compound & symmetry & functional & result \\
\hline
cubic perovskite SrCuO3 & - & r2SCAN & optical transmission window width above the lowest-energy plasmon 3.57 eV; photon-energy span of the hyperbolic band 0.00 eV; C*_ab 1; CIE L* 83; redness (a*) 0.00; colour coordinate b* 1 \\
half-Heusler MgAuSn & F-43m & r2SCAN & optical transmission window width above the lowest-energy plasmon 0.00 eV; photon-energy span of the hyperbolic band 0.00 eV; C*_ab 44; CIE L* 60; redness (a*) 43; colour coordinate b* -10 \\
Na2As & P-62m & r2SCAN & optical transmission window width above the lowest-energy plasmon 0.48 eV; photon-energy span of the hyperbolic band 2.52 eV; C*_ab 2; CIE L* 74; redness (a*) -1; colour coordinate b* 2 \\
Be12SiB6 & P1, No. 1 & r2SCAN & optical transmission window width above the lowest-energy plasmon 0.00 eV; photon-energy span of the hyperbolic band 0.00 eV; C*_ab 55; CIE L* 56; redness (a*) 52; colour coordinate b* 16 \\
SrHf3S6 & C2/m, No. 12 & r²SCAN+rVV10 & optical transmission window width above the lowest-energy plasmon 1.02 eV; photon-energy span of the hyperbolic band 1.11 eV; C*_ab 23; CIE L* 45; redness (a*) 2; colour coordinate b* -23 \\
orthorhombic perovskite SrNbO3 & - & r2SCAN & optical transmission window width above the lowest-energy plasmon 2.72 eV; photon-energy span of the hyperbolic band 0.00 eV; C*_ab 88; CIE L* 63; redness (a*) 48; colour coordinate b* 74 \\
Na3W2O7 & P21/c, No. 14 & r²SCAN+rVV10 & optical transmission window width above the lowest-energy plasmon 1.92 eV; photon-energy span of the hyperbolic band 0.73 eV; C*_ab 21; CIE L* 25; redness (a*) -4; colour coordinate b* -21 \\
ordered Sr0.5Ca0.5NiH3 & P4/mmm, No. 123 & r2SCAN & optical transmission window width above the lowest-energy plasmon 0.12 eV; C*_ab 18; CIE L* 43; redness (a*) -3; lowest of the three principal plasma energies 4.97 eV; middle principal plasma frequency normalised by the highest 0.98 \\